Computed values

WPt₆Ti₅ (Cmmm), constrained to the WRu₆Ti₅ lattice / vdW-DF2 / mean density of states in a window of roughly ±0.4 eV centred on E_F: 0.977 states/eV per atom
Nb₇Rh₆ (R3̄m) / r2SCAN / mean density of states in a window of roughly ±0.4 eV centred on E_F: 0.851 states/eV per atom
TaV₂Rh₃Ni₆ (C2/m) / r²SCAN+SOC / mean density of states in a window of roughly ±0.4 eV centred on E_F: 0.844 states/eV per atom
HfNb6C2N5 (Imm2), at 16 GPa / HISS / mean density of states in a window of roughly ±0.4 eV centred on E_F: 0.300 states/eV per atom
Ga₂SnGeSb₂Te₈ (Pm) / r²SCAN+rVV10 / mean density of states in a window of roughly ±0.4 eV centred on E_F: 0.258 states/eV per atom
Al7N5As2 (R3m) / LDA / mean density of states in a window of roughly ±0.4 eV centred on E_F: 0.173 states/eV per atom
Fe₈GaN₄ (I4/m) / PBEsol / mean density of states in a window of roughly ±0.4 eV centred on E_F: 0.987 states/eV per atom / spin polarisation of the electronic states near the Fermi level: -27.24 % / maximum local spin moment: 1.364 μ_B
SrRh2SiGe (Fmm2), Fmm2 order / PBEsol / mean density of states in a window of roughly ±0.4 eV centred on E_F: 0.351 states/eV per atom / energy per atom referenced to the I4mm atomic arrangement: -0.414 meV atom⁻¹
La₃Pd₄Cu₄ (Immm), uniaxially strained by +1.5% along [100] / HSE06 / mean density of states in a window of roughly ±0.4 eV centred on E_F: 0.357 states/eV per atom / strain energy: 1.125 meV atom⁻¹ / uniaxial stress (tension positive): 1.268 GPa
Pd₃In₇ (Im3̄m), under uniaxial strain of +2.4% in the [001] direction, other dimensions fixed / PBEsol (remark: doubtful) / mean density of states in a window of roughly ±0.4 eV centred on E_F: 0.295 states/eV per atom
ZrTaMo₂S₈ (Pmm2) / LDA / mean density of states in a window of roughly ±0.4 eV centred on E_F: 0.537 states/eV per atom
Pd₂In (Pnma) / PBEsol / mean density of states in a window of roughly ±0.4 eV centred on E_F: 0.402 states/eV per atom